Calculated properties

HgCd2ZnSe4 [I-42m] / r²SCAN+rVV10 / density 6.23 g/cm³ / energy above competing phases 12 meV/atom / cohesive energy 2.61 eV/atom
CoBe4Al [F-43m] / r²SCAN / density 3.88 g/cm³ / energy above competing phases -140 meV/atom / cohesive energy 4.24 eV/atom
Li2Zr4N5 [P-3m1] / r²SCAN / density 6.07 g/cm³ / energy above competing phases 14 meV/atom / cohesive energy 6.18 eV/atom / states at Fermi level 0.25 per eV per atom
BLiO₂ [R3̄c] / r²SCAN / density 2.28 g/cm³ / energy above competing phases 114 meV/atom / cohesive energy 5.81 eV/atom [expt.: BLiO2 (P21/c): density = 2.223 g/cm³ (298 K)]
VCr3N [P4/nmm] / r²SCAN / density 6.60 g/cm³ / cohesive energy 4.48 eV/atom / states at Fermi level 0.459 per eV per atom
Ca₄IrTh [I4/m] / r²SCAN / density 4.42 g/cm³ / energy above competing phases 103 meV/atom / cohesive energy 3.83 eV/atom
B₄IrOs₃ [P6̄m2] / r²SCAN / density 16.09 g/cm³ / energy above competing phases 31 meV/atom / cohesive energy 7.27 eV/atom / states at Fermi level 0.25 per eV per atom
Be₂Hf [P6/mmm] / r²SCAN / density 8.33 g/cm³ / energy above competing phases 3 meV/atom / cohesive energy 4.85 eV/atom / states at Fermi level 0.49 per eV per atom [expt.: density = 8.322 g/cm³ (X-ray density)]
Ag₄AsISe₄ [I4̄] / r²SCAN / density 6.00 g/cm³ / energy above competing phases 13 meV/atom / cohesive energy 2.73 eV/atom
O₅Sc₄ [I4/m] / PBEsol / density 4.21 g/cm³ / energy above competing phases 48 meV/atom / states at Fermi level 0.31 per eV per atom
Na2N [Cmm2] / rev-vdW-DF2 / density 1.39 g/cm³ / energy above competing phases 62 meV/atom / states at Fermi level 0.48 per eV per atom
TaNbN2 [P-6] / r²SCAN / density 10.96 g/cm³ / energy above competing phases 6 meV/atom / cohesive energy 7.31 eV/atom / states at Fermi level 0.09 per eV per atom
Ag₃Ge₅P₆ [I4̄3m] / r²SCAN+rVV10 / density 5.28 g/cm³ / energy above competing phases -15 meV/atom / cohesive energy 3.71 eV/atom
AlB₄Mn₂ [Immm] / r²SCAN / density 5.09 g/cm³ / energy above competing phases 53 meV/atom / cohesive energy 5.22 eV/atom / states at Fermi level 0.21 per eV per atom
Y14N9S5 [R-3m] / r²SCAN / density 5.39 g/cm³ / energy above competing phases 5 meV/atom / cohesive energy 6.19 eV/atom / states at Fermi level 0.21 per eV per atom
AlSSe₂Y [Pnma] / r²SCAN+rVV10 / density 4.83 g/cm³ / energy above competing phases 35 meV/atom / cohesive energy 4.96 eV/atom